Computed values

TaNbPd (#129); MS-B86bl; spectral reflectance at 589 nm: 58.17 %; refractive index at 589 nm: 3.834; extinction coefficient at 589 nm: 3.646; refractive index at 193 nm: 1.198; extinction coefficient at 193 nm: 2.730